DFT results

Task: estimate the DD-r2SCANH result for a neutral sulfur antisite on the zinc site in cubic ordered ZnS<sub>0.25</sub>Se<sub>0.75</sub> [P-43m] (32-atom simulation cell).
Answer: computed largest spacing between adjacent energy levels near the Fermi level 2.311 eV and computed HOMO-LUMO gap 2.311 eV

Q: What does PBEsol+D3(BJ) give for In3Ga2AsNSb3 [P1] (remark: doubtful: it includes the strain energy of another functional's geometry)?
A: The mixing enthalpy with respect to C2 In<sub>3</sub>Ga<sub>2</sub>N<sub>2</sub>Sb<sub>3</sub> and C2 In<sub>3</sub>Ga<sub>2</sub>As<sub>2</sub>Sb<sub>3</sub> is 1.857 meV/atom.

Q: What does PET-OMAD-S (machine-learned potential) give for the (110) surface of cubic BAs [F-43m] (16.9 Å film)?
A: The surface energy is 1.62 J m-2.

Task: estimate the SCAN result for rhombohedral AuAlS<sub>2</sub> [R-3m].
Answer: conduction-band effective mass 0.31 mₑ